Calculated properties

According to r²SCAN+rVV10, polar o-Hf0.25Zr0.75O2 with 12.5% of the cations replaced by Sc and 3.12% of the O sites left vacant as compensation (at zero stress, single quasirandom Zr21Hf7Sc4O62 supercell without domain walls, tensor axes: 1 long axis, 3 along P (P = 0 in fluorite)) has an elastic constant C33 without internal-strain relaxation of 438 GPa.